Calculated properties

formula & case & method & remark & Pt 4f7/2 binding energy (referenced to the Fermi level, calibrated to one measured line) [eV] & EB(Pt 4f7/2) − EB(substrate Pt 4f7/2) [eV] \\
\hline
0.25 ML O(fcc)/Pt(111)-(2×2) & surface Pt atom (bonded to 9 Pt, and to N of the adsorbate; 1.1 Å below the adsorbate-free surface's top heavy atom) beside reacted pyridine (split into C5H4N (on O and Pt) and H (on Pt)), 0.94 nm⁻² coverage & RPBE ΔSCF on r2SCAN+rVV10 geometries & its lab check passed, but had no case like this; other products may be lower & 71.25 & 0.19 \\